1. GaAs, Li_i-C_As, defect charge 0, point group C3v: r²SCAN Li-C bond distance at the defect in the 64-site cell with one k-point 2.253 angstrom, C–Ga separation averaged over 4 neighbours of the defect's carbon atom (64-site supercell, single-k-point sampling) 2.098 angstrom, total spin magnetic moment 0 Bohr magnetons